Computed values

## an O vacancy near the interface of amorphous SiO2 on amorphous InGaZnO4 (model 2), 5.7 Å into the amorphous SiO2 from interface 2, at a site bonded to 2 Si
HISS results
remark: one site in one model; a metastable level in HSE06; not converged with the cell's size; the same calculation in HSE06 missed its lab check
thermodynamic charge-state transition energy (+2/+1) measured from the valence band top of amorphous InGaZnO4: 3.35 eV
thermodynamic charge-state transition energy (+1/0) measured from the valence band top of amorphous InGaZnO4: 2.80 eV

## Sn_Ga with added H near the a-Al2O3/a-InGaZnO4 interface, 2.5 Å from interface 1 on the amorphous InGaZnO4 side
r2SCAN results
remark: one site in one model; one charge is only metastable; the glass itself may hold the carrier; includes a wider rearrangement of the stack; the same calculation in HSE06 missed its lab check
thermodynamic charge-state transition energy (+2/0) measured from the valence band top of amorphous InGaZnO4: 2.37 eV